Formula, Symmetry, Case, Method, Remark, Result
Ti3PdAl2(100) surface, "Cmmm, orthorhombic", 7.6-Å-thick slab, DFT-PBEsol, -, surface formation energy 2.00 J m⁻²
W3MoCrN5, "P3m1, trigonal", "Zr_W defect (site 2 of 3), 1 out of 12", DFT-r2SCAN, doubtful, substitution energy E_sub -3.79 eV
L12 Ni3Sn, Pm-3m, "Ag substituting for Ni, 1 in 24", MACE-MPA-0 (machine-learned potential), -, substitution energy E_sub 1.02 eV
MnCu4In(10-10) surface, "P63mc, hexagonal", 12.7-Å-thick slab, DFT-HSE06, -, computed energy gap 0.00 eV
CaNi4Sb2, "I4/mcm, tetragonal", -, DFT-r2SCAN, -, DOS near EF (about ±0.4 eV) 0.594 states/eV per atom
Pt2NiSi4, R-3m, "(11-20) surface, 7.5 Å film", DFT-HSE06, -, computed energy gap 0.00 eV
CoCu6Al, "P4/mmm, tetragonal", "v_Co (q = 0) defect, supercell of 32 atoms", DFT-r2SCAN, doubtful, total spin magnetic moment of the cell 1.477 μ_B
TiFeIrGa, "F-43m, cubic", -, DFT-PBEsol, -, lowest Γ-point phonon frequency excluding acoustic modes (imaginary reported as negative) 210.7 1/cm
ScInSe2, R-3m, -, DFT-PBEsol, -, bulk modulus B0 48 GPa
Pd2Sn4Sb, "R-3m, rhombohedral", "Co_Pd defect, 1 out of 8", PBEsol+DMFT, -, maximum dynamically screened moment of a d shell in the paramagnetic state 0.228 μ_B; maximum instantaneous local moment of a d shell 1.379 μ_B
Zr2C(11-20) surface, "R-3m, rhombohedral", 6.6-Å-thick slab, DFT-PBEsol, -, vacuum work function 3.09 eV
TiTaMo4, Cmmm, "(010) surface, 19.1 Å film", DFT-r2SCAN, -, DOS near EF (about ±0.2 eV) 1.004 states/eV per atom
LuAlH4F2, I4/mmm, -, PBEsol+D3(BJ), -, computed energy gap 2.49 eV
LaYAg2, Fm-3m, "(110) surface, 5.2 Å film", DFT-PBEsol, -, DOS near EF (about ±0.2 eV) 1.493 states/eV per atom
alpha-Zn3V2O8, -, "Nb_Zn defect (site 2 of 2), 1 out of 6", DFT-PBEsol, -, total spin magnetic moment of the cell 3 μ_B; maximum local spin moment 0.537 μ_B
Bi2SSeI2, -, "Te_I defect (site 2 of 2) in a sheet, 1 out of 12", DFT-PBEsol, doubtful, ionization energy 5.98 eV
Mg3MoN4, C2/m, "neutral N vacancy (site 2 of 3), 48-atom cell", DFT-HSE06, -, computed E_gap (HOMO-LUMO) 1.339 eV; total spin magnetic moment of the cell 1 μ_B
CdZn4Te5(100) surface, "I-4, tetragonal", 9.7-Å-thick slab, DFT-HSE06, -, E_vac − E_CBM 3.62 eV
Sr3In4Ge2, C2/m, "(010) surface, 4.6 Å film", DFT-r2SCAN, -, mean nearest-neighbour (NN) spacing 2.856 Å; height difference between the highest and lowest nuclei in the film 2.967 Å; shortest interatomic contact 2.712 Å
Pt2Ni8Ga(100) surface, "C2/m, monoclinic", 12.3-Å-thick slab, DFT-HSE06, doubtful, vacuum work function 4.55 eV
Ta3Nb2, "I4/mmm, tetragonal", -, DFT-r2SCAN, -, a-axis length 3.307 Å; lattice parameter c 16.50 Å
Co2PdNi2, "I4/mmm, tetragonal", -, DFT-PBEsol, -, a-axis length 2.534 Å; lattice parameter c 17.67 Å; ρ 10.00 g/cm³; mean nearest-neighbour (NN) spacing 2.446 Å; shortest interatomic contact 2.424 Å
SnZnSe2, P63mc, "sheet, 3 layers", DFT-r2SCAN, doubtful, ionization energy 6.45 eV
BaZnCO3F2, P63/m, "Br substituting for F, 1 in 12", DFT-r2SCAN, -, a-axis length 4.893 Å; lattice parameter c 10.12 Å; avg. dopant–NN distance 2.419 Å; relative change in mean atomic volume 4.853 %